First-principles data

Task: estimate the HSE result for the neutral In vacancy (VIn) (site 1 of 2) in Cl<sub>6</sub>CsIn<sub>2</sub>Y (space group R3) (30-atom host supercell).
Answer: calculated largest gap near E<sub>F</sub> 2.930 eV, calculated energy separation between the highest filled and lowest empty states 0.703 eV, cell spin magnetic moment 1 μB and maximum local spin moment 0.435 μB

Q: What does PBEsol0 give for Bi<sub>2</sub>GeTe<sub>4</sub> (space group R-3m)?
A: The calculated largest gap near E<sub>F</sub> is 1.518 eV and the calculated energy separation between the highest filled and lowest empty states is 1.518 eV.
Experiment gives it a band gap of 0.19 eV (trigonal).

Task: estimate the HISS result for Na substituting for Li in a sheet of Li2PdI6 (1 in 8).
Answer: calculated largest gap near E<sub>F</sub> 1.681 eV and calculated energy separation between the highest filled and lowest empty states 1.681 eV

Task: estimate the M06-2X result for Mg incorporated on the Zn sublattice (MgZn) in F<sub>6</sub>TiZn (space group R-3) (1/4 substitution).
Answer: calculated largest gap near E<sub>F</sub> 10.84 eV and calculated energy separation between the highest filled and lowest empty states 10.84 eV